When a N-on-O substitution in Li8HfO6 (R-3) (N doping level: 16.7%) is calculated with GGA-PBE, the a is 5.531 Å, the c-axis lattice parameter is 15.63 Å, the average nearest-neighbor distance at the 6-coordinate dopant site is 2.103 Å and the relative change in mean atomic volume is 2.923 %. When a N-on-O substitution (site 2 of 5) in HfWO5 (Pm) (N doping level: 20%) is calculated with GGA-PBEsol, the a is 3.838 Å, the b-axis lattice constant is 3.812 Å, the c-axis lattice parameter is 6.554 Å, the average nearest-neighbor distance at the 2-coordinate dopant site is 2.035 Å and the relative change in mean atomic volume is -0.303 %. We ran r²SCAN on a N-on-O substitution (next to 2 Ta) in Pb2ZrTaO6 (P4/mmm) (N doping level: 16.7%) and found that its a is 5.777 Å, its c-axis lattice parameter is 4.155 Å, its average nearest-neighbor distance at the 2-coordinate dopant site is 2.078 Å and its relative change in mean atomic volume is -0.360 %. When GaAlP2 (Cm) (+0.8% in-plane biaxial strain, (001)-oriented (pseudocubic {311})) is calculated with GGA-PBEsol, the a is 12.89 Å, the b-axis lattice constant is 3.891 Å and the c-axis lattice parameter is 6.644 Å. When In3GaO6 (R3) is calculated with GGA-PBEsol, the a is 5.387 Å and the c-axis lattice parameter is 14.22 Å. When C substituting for N (site 3 of 5) in Al2B3N5 (Cm) (20% C) is calculated with r²SCAN, the a is 5.600 Å, the b-axis lattice constant is 2.709 Å, the c-axis lattice parameter is 11.76 Å, the average nearest-neighbor distance at the 3-coordinate dopant site is 1.563 Å and the relative change in mean atomic volume is 1.831 %. When Fe6Al2C (P4/mmm) is calculated with GGA-PBEsol, the a is 3.748 Å and the c-axis lattice parameter is 6.886 Å. When HfPtSe4 (C2/m) is calculated with PBE+D3(BJ), the a is 13.66 Å, the b-axis lattice constant is 3.717 Å, the c-axis lattice parameter is 12.38 Å, the calculated density is 8.254 g/cm^3, the ⟨dNN⟩ is 2.575 Å and the β angle of the conventional unit cell is 118.1 degrees. When wurtzite aluminum monophosphide is calculated with GGA-PBEsol, the a is 3.859 Å, the c-axis lattice parameter is 6.336 Å, the calculated density is 2.355 g/cm^3, the ⟨dNN⟩ is 2.365 Å and the shortest interatomic distance d_min is 2.365 Å. Experiment gives AlP (cubic, F-43m) a density of 2.4 g/cm³ (300 K). When Sn substituting for Al in Sc2LaAlO6 (R3) (1 in 4) is calculated with GGA-PBE, the a is 5.497 Å, the c-axis lattice parameter is 14.49 Å, the average nearest-neighbor distance at the 6-coordinate dopant site is 2.269 Å and the relative change in mean atomic volume is 2.957 %. We ran LDA on an In-on-Ga substitution in GaBP2 (R3m) (on 1 of 7 sublattice sites) and found that its a is 3.507 Å, its c-axis lattice parameter is 17.63 Å, its average nearest-neighbor distance at the 4-coordinate dopant site is 2.396 Å and its relative change in mean atomic volume is 2.030 %. We ran r²SCAN on a Sb-on-Si substitution (site 1 of 2) in ScSi2TaO8 (I-4m2) (on 1 of 6 sublattice sites) and found that its a is 6.544 Å, its c-axis lattice parameter is 6.109 Å, its average nearest-neighbor distance at the 4-coordinate dopant site is 1.910 Å and its relative change in mean atomic volume is 4.827 %.